Calculated properties

With GGA-PBEsol, we obtain for InGa2Al3Sb6 [R3] (remark: doubtful: the gap is so narrow that the bands may be inverted) a hole conductivity effective mass (directional harmonic mean) of 0.090 m_e.
Calculations on a 2D sheet of hexagonal NiCl$_2$ [#186] (thickness of 3 layers) with rVV10 yield a hole conductivity effective mass (directional harmonic mean) of 0.887 m_e and a largest atomic spin magnetic moment of 1.490 Bohr magnetons.
With WC, we obtain for orthorhombic CdNa$_2$Br$_2$Cl$_2$ [#65] (remark: doubtful) a hole conductivity effective mass (directional harmonic mean) of 1.215 m_e.
With r²SCAN, we obtain for monoclinic Bi$_2$Al$_2$Pt$_4$Zr$_3$Hf [#5] a hole conductivity effective mass (directional harmonic mean) of 0.594 m_e and a ΔE$_{mix}$ vs. I-42d Zr$_2$Pt$_2$AlBi and I-42d Hf$_2$Pt$_2$AlBi of -0.206 meV atom⁻¹.
With OFR2, we obtain for monoclinic CaSrSb$_2$O$_2$Se$_3$ [#8] a hole conductivity effective mass (directional harmonic mean) of 0.285 m_e.
With r²SCAN, we obtain for orthorhombic Ag$_2$SiSSe$_2$ [#36] a hole conductivity effective mass (directional harmonic mean) of 0.917 m_e.
With GGA-PBEsol, we obtain for cubic MnZrSrBaO$_6$ [#216] (remark: not the ground state; doubtful) a hole conductivity effective mass (directional harmonic mean) of 2.975 m_e.
With r²SCAN, we obtain for HgCd₂SSeTe [C2, #5] a hole conductivity effective mass (directional harmonic mean) of 0.138 m_e and a ΔE$_{mix}$ vs. Imm2 Cd$_3$SSeTe and Imm2 Hg$_3$SSeTe of -7.098 meV atom⁻¹.
Calculations on AlGa3S4I4 [Cm] with rVV10 yield a hole conductivity effective mass (directional harmonic mean) of 0.782 m_e, a Hill shear modulus of 12.53 GPa, a VRH-averaged elastic modulus E of 31.43 GPa, a Γ-point frequency of the computational cell's topmost phonon branch of 400.1 cm⁻¹, a ΔE$_{mix}$ vs. Pmn21 GaSI and Pmn21 AlSI of 0.796 meV atom⁻¹ and a Poisson's ratio (Voigt–Reuss–Hill average) of 0.254.
Calculations on monoclinic MoW$_4$S$_6$Te$_4$ [#8] with rVV10 yield a hole conductivity effective mass (directional harmonic mean) of 1.042 m_e, a Hill shear modulus of 28.70 GPa, a VRH-averaged elastic modulus E of 71.32 GPa and a Poisson's ratio (Voigt–Reuss–Hill average) of 0.242.
Calculations on monoclinic Au$_2$Ba$_4$S$_4$BrCl [#10] with AM05 (remark: doubtful: the cells may differ in a second way, such as a distortion that only some of them made, so their differences needn't come from the stated change) yield a hole conductivity effective mass (directional harmonic mean) of 1.086 m_e.
With r²SCAN+D3(BJ), we obtain for monoclinic W$_4$S$_4$Te$_3$Se [#8] (remark: doubtful: the gap is so narrow that the bands may be inverted) a hole conductivity effective mass (directional harmonic mean) of 1.159 m_e.
Calculations on orthorhombic TaKO$_3$ [#38] with EV93 (remark: doubtful) yield a hole conductivity effective mass (directional harmonic mean) of 1.576 m_e.
With DFT-LDA, we obtain for a 2D sheet of hexagonal MoTe$_2$ [#187] (thickness of 3 layers) a hole conductivity effective mass (directional harmonic mean) of 9.327 m_e.
Calculations on tetragonal Rb$_2$TeCl$_4$I$_2$ [#87] with GGA-PBEsol yield a hole conductivity effective mass (directional harmonic mean) of 1.284 m_e, a Hill shear modulus of 4.56 GPa, a VRH-averaged elastic modulus E of 11.84 GPa, an elastic stiffness coefficient c$_{11}$ of 16.12 GPa, an elastic stiffness coefficient c$_{12}$ of 4.19 GPa and an elastic stiffness coefficient c$_{13}$ of 7.84 GPa.
With GGA-PBEsol, we obtain for monoclinic Al$_4$As$_3$Sb [#6] a hole conductivity effective mass (directional harmonic mean) of 0.256 m_e.
With r²SCAN, we obtain for Cd3Hg2SeTe4 [Imm2] a hole conductivity effective mass (directional harmonic mean) of 0.105 m_e.
Calculations on orthorhombic HfIn$_2$O$_5$ [#63] with r²SCAN+D3(BJ) yield a hole conductivity effective mass (directional harmonic mean) of 1.500 m_e.
Calculations on monoclinic AlGa$_3$InP$_4$Sb [#6] with r²SCAN (remark: doubtful: the gap is so narrow that the bands may be inverted) yield a hole conductivity effective mass (directional harmonic mean) of 0.201 m_e.
Calculations on Mg6ZnHgSe6Te2 [Cm] with GGA-PBEsol yield a hole conductivity effective mass (directional harmonic mean) of 0.316 m_e and a ΔE$_{mix}$ vs. Pm Mg$_3$ZnSe$_3$Te and Pm Mg$_3$HgSe$_3$Te of 0.283 meV atom⁻¹.
Calculations on monoclinic FeYF$_6$ [#12] with SCAN+rVV10 (remark: doubtful) yield a hole conductivity effective mass (directional harmonic mean) of 3.874 m_e.
Calculations on Sn2TeS6 [P-31m] with rVV10 yield a hole conductivity effective mass (directional harmonic mean) of 0.780 m_e, a Hill shear modulus of 17.97 GPa, a VRH-averaged elastic modulus E of 45.85 GPa, an elastic stiffness coefficient c$_{11}$ of 100.6 GPa and an elastic stiffness coefficient c$_{12}$ of 33.65 GPa.
With optPBE-vdW, we obtain for monoclinic YClBr$_2$ [#12] a hole conductivity effective mass (directional harmonic mean) of 1.465 m_e.
With r²SCAN+D4, we obtain for monoclinic Zn$_2$CaRb$_2$Se$_2$S$_2$ [#8] (remark: doubtful) a hole conductivity effective mass (directional harmonic mean) of 0.871 m_e.
Calculations on monoclinic Sn$_4$Pb$_4$S$_4$TeSe$_3$ [#8] with r²SCAN (remark: doubtful) yield a hole conductivity effective mass (directional harmonic mean) of 0.126 m_e.
With HSE, we obtain for W4Te5S3 [Cm] a hole conductivity effective mass (directional harmonic mean) of 1.282 m_e.
With HLE16, we obtain for SrMg5P4 [P-3m1] a hole conductivity effective mass (directional harmonic mean) of 0.435 m_e.
With LDA+U, we obtain for FrMnBr3 [P63/mmc] (remark: not the ground state; doubtful) a hole conductivity effective mass (directional harmonic mean) of 0.851 m_e.
Calculations on tetragonal MnAgCuSiS$_4$ [#82] with r²SCAN yield a hole conductivity effective mass (directional harmonic mean) of 0.567 m_e, a Hill shear modulus of 23.18 GPa, a VRH-averaged elastic modulus E of 62.98 GPa, a largest atomic spin magnetic moment of 4.375 Bohr magnetons, a ΔE$_{mix}$ vs. I-42m Cu$_2$MnSiS$_4$ and I-42m Ag$_2$MnSiS$_4$ of 7.469 meV atom⁻¹ and a Poisson's ratio (Voigt–Reuss–Hill average) of 0.358.
Calculations on Tl2InWO3F3 [R3] with GGA-PBEsol (remark: doubtful) yield a hole conductivity effective mass (directional harmonic mean) of 0.911 m_e.
Calculations on rhombohedral CsBrF$_6$ [#148] with GGA-PBEsol (remark: doubtful) yield a hole conductivity effective mass (directional harmonic mean) of 3.861 m_e.
Calculations on Sn2PtSe6 [P-31m] with rVV10 yield a hole conductivity effective mass (directional harmonic mean) of 0.130 m_e, a Hill shear modulus of 17.81 GPa, a VRH-averaged elastic modulus E of 45.83 GPa, an elastic stiffness coefficient c$_{11}$ of 107.9 GPa and an elastic stiffness coefficient c$_{12}$ of 28.64 GPa.